Simulation summary

crystal  space group  system  method  remark  result
wurtzite GaN  P63mc  Al on Ga's site next to Mg on Ga's site, charge 0, spin 1/2, about C1 symmetry, nucleus: N with 3 Ga at 1.90 to 1.91 Å and 1 Mg at 2.04 Å, 3.34 Å from the atom with the most spin  HSE  may not be the lowest state of this charge; not fully relaxed; the cell is far too small for this state  isotropic ¹⁴N hyperfine coupling a 0.66 MHz; axial ¹⁴N hyperfine coupling b (A∥ = a + 2b) 1.69 MHz; quadrupole coupling eQVzz/h of ¹⁴N -1.89 MHz; field-gradient asymmetry η 0.14; net spin on the atom (in its Voronoi cell) 0.031 electrons; net s spin on the atom (in its PAW sphere) 0.001 electrons
h-boron nitride  P63/mmc, hexagonal  Be replacing B complexed with Be replacing B, at the measured lattice, charge -1, spin 1/2, about C2 symmetry, nucleus: N with 3 B at 1.43 to 1.47 Å, 2.44 Å from the atom with the most spin, mean of 2 alike  DD-PBE0 on HSE06 geometries  -  isotropic ¹⁴N hyperfine coupling a 3.28 MHz; axial ¹⁴N hyperfine coupling b (A∥ = a + 2b) 1.94 MHz; net spin on the atom (in its Voronoi cell) 0.033 electrons
aluminum nitride  -  Li replacing Al complexed with Ca replacing Al, charge 0, spin 1/2, about C1 symmetry, nucleus: N with 1 N at 1.39 Å, 2 Al at 1.99 to 2.01 Å, 1 Li at 2.04 Å and 1 Ca at 2.48 Å, with the most spin  r²SCAN on HSE06 geometries  in a test radical the isotropic part was over 25% off the all-electron value  isotropic ¹⁴N hyperfine coupling a 26.9 MHz; axial ¹⁴N hyperfine coupling b (A∥ = a + 2b) 21.5 MHz
beta-silicon nitride  -  Nb replacing Si, charge -1, spin 1, about Cs symmetry, nucleus: N with 2 Si at 1.66 to 1.67 Å and 1 Nb at 2.02 Å, 2.02 Å from the atom with the most spin, mean of 2 alike  PBEsol on HSE06 geometries  -  isotropic ¹⁴N hyperfine coupling a -1.80 MHz; axial ¹⁴N hyperfine coupling b (A∥ = a + 2b) 1.29 MHz; quadrupole coupling eQVzz/h of ¹⁴N 1.10 MHz; net spin on the atom (in its Voronoi cell) 0.098 electrons